DFT results

Formula; Space group; Functional; Remark; Result
PdNiGe; P4/nmm; DFT (PBEsol); -; volume 13.3 Å³ per atom
CrMn3Zn4; P4/mmm; DFT (PBEsol); not the ground state; largest spin moment on one atom 2.876 μB